Simulation summary

With r2SCAN+rVV10, we obtain for the reaction Al* + F* + SiH4(g) → AlH* + SiH3F(g) at a top Al atom (originally bonded to 3 F and 3 O) on fluorinated α-Al2O3(0001), θ(F) = 10.2 nm⁻² (for a reconstructed variant of the surface, lateral cell area 1.37 nm²) (remark: not checked against measurements; a state may be metastable; the starting site has a lower form; the surface has many rebuilt forms, and lower ones may exist) a ΔE of ligand uptake of 0.73 eV.
With ωB97M-V//r2SCAN+rVV10, we obtain for the reaction Al* + F* + Sn(acac)2(g) → Al(acac)* + SnF(acac)(g) at a top Al atom (originally bonded to 5 F) on α-AlF3(11-20) (1.39 nm² cell) (remark: not checked against measurements) a ΔE of ligand uptake of -1.72 eV.
Calculations on the reaction Hf(SCH3)* + Cl* + CH3SH(g) → Hf(SCH3)2* + HCl(g) at a top Hf atom (originally bonded to 4 O and 3 Cl) on Cl-terminated (-111) surface of monoclinic HfO2 with 9.2 Cl atoms per nm² (surface area of 1.31 nm² per cell) with ωB97M-V//r2SCAN+rVV10 (remark: not checked against measurements; includes the strain of a crowded layer; may include a rearrangement of the surface) yield a ΔE of ligand uptake of 0.23 eV.
With r2SCAN+rVV10, we obtain for the reaction Hf(NH3)* + NH3(g) → Hf(NH3)2* at the added Hf atom (originally bonded to 6 F) on HfF4(100) with a single extra HfF4 formula unit (surface area of 1.52 nm² per cell) (remark: not checked against measurements) a ΔE of ligand uptake of -1.62 eV.
Calculations on the reaction Zr* + F* + C2H6(g) → Zr(C2H5)* + HF(g) at the added Zr atom (originally bonded to 6 F) on β-ZrF4(100) bearing one additional ZrF4 unit (surface area of 1.54 nm² per cell) with RPBE//r2SCAN+rVV10 (remark: not checked against measurements) yield a ΔE of ligand uptake of 2.32 eV.
Calculations on the reaction Hf(CH3COO)* + F* + CH3COOH(g) → Hf(CH3COO)2* + HF(g) at a top Hf atom (originally bonded to 6 F) on (100) HfF4 (surface area of 1.52 nm² per cell) with ωB97M-V//r2SCAN+rVV10 (remark: not checked against measurements) yield a ΔE of ligand uptake of -0.60 eV.
Calculations on the reaction Ga* + F* + HCOOH(g) → Ga(HCOO)* + HF(g) at a top Ga atom (originally bonded to 5 F) on GaF3(01-12) at its fivefold site (surface area of 2.01 nm² per cell) with HSE06-D3(BJ)//r2SCAN+rVV10 (remark: not checked against measurements) yield a ΔE of ligand uptake of -1.06 eV.
With HSE06-D3(BJ)//r2SCAN+rVV10, we obtain for the reaction La(hfac)* + Hhfac(g) → La(hfac)2* + H* (on O) at a top La atom (originally bonded to 6 O) on bare h-La2O3(0001) slab (surface area of 1.20 nm² per cell) (remark: not checked against measurements) a ΔE of ligand uptake of -2.88 eV.
With ωB97M-V//r2SCAN+rVV10, we obtain for the reaction InI* + F* + SiI4(g) → InI2* + SiFI3(g) at a top In atom (originally bonded to 3 O and 3 F) on F-terminated bixbyite In2O3(111) (3.4 F nm⁻²) (surface area of 1.78 nm² per cell) (remark: not checked against measurements; a state may be metastable) a ΔE of ligand uptake of -1.00 eV.
With r2SCAN+rVV10, we obtain for the reaction Hf(CO)* + CO(g) → Hf(CO)2* at a top Hf atom (originally bonded to already come out onto the surface, 6.3 Å from its site, and has 6 F) on fluorinated m-HfO2(-111) with 18.3 F/nm² (for a reconstructed variant of the surface, lateral cell area 1.31 nm²) (remark: not checked against measurements; a state may be metastable; the surface has many rebuilt forms, and lower ones may exist; the surface is metastable, as it has a lower form) a ΔE of ligand uptake of -0.53 eV.
Calculations on the reaction AlI2* + F* + HI(g) → AlI3* + HF(g) at a top Al atom (originally bonded to 4 F and 2 O) on amorphous-state AlOF (for a reconstructed variant of the surface, lateral cell area 1.39 nm²) with rev-vdW-DF2//r2SCAN+rVV10 (remark: not checked against measurements; a state may be metastable; one site of one small amorphous model) yield a ΔE of ligand uptake of 1.51 eV.
Calculations on the reaction ScBr2* + F* + HBr(g) → ScBr3* + HF(g) at a top Sc atom (originally bonded to 5 F) on ScF3(100) at its fivefold site (surface area of 1.62 nm² per cell) with RPBE//r2SCAN+rVV10 (remark: not checked against measurements; a state may be metastable) yield a ΔE of ligand uptake of 1.12 eV.
With rev-vdW-DF2//r2SCAN+rVV10, we obtain for the reaction Ti(acac)* + Hacac(g) → Ti(acac)2* + H* (on O) at a top Ti atom (originally bonded to 5 O) on pristine (101) facet of anatase TiO2 (surface area of 1.55 nm² per cell) (remark: not checked against measurements; a state may be metastable) a ΔE of ligand uptake of -0.87 eV.